Computed values

r2SCAN+rVV10 predicts that the reaction Si-H* + Si(nPr)Cl3 → Si-Si(nPr)Cl2* + HCl (ligand exchange on a hydrogen-ended surface) on Si(100)-(2×1), with one H on each dimer atom (1.18 nm² cell) has a d(H–Cl) at the TS (bond formed) of 1.92 Å, a d(Si–Si) at the TS (bond formed) of 2.73 Å, a transition-state interatomic distance of the Si–H bond broken in the reaction of 1.75 Å, a transition-state interatomic distance of the Si–Cl bond broken in the reaction of 3.09 Å and a lower bound on the imaginary frequency of the transition state of 510 cm-1. r2SCAN+rVV10 gives the reaction O-H* + GeCl4 → O-GeCl3* + HCl on amorphous SiO2 with 4.1 OH/nm² (1.45 nm² cell) (remark: one patch of a glass that a learned potential made; the slab has a lower form) a d_TS(H–Cl) of the bond formed in the reaction of 2.06 Å, a d_TS(Ge–O) of the bond formed in the reaction of 1.89 Å, a d_TS(H–O) of the bond formed in the reaction of 1.28 Å, an O-H interatomic distance at the TS geometry (shorter of two bonds broken in the reaction) of 0.99 Å, an oxygen–hydrogen distance in the transition state for the longer of the two such bonds broken in the reaction of 1.12 Å and a Ge–Cl separation at the saddle point for the bond that breaks of 2.64 Å.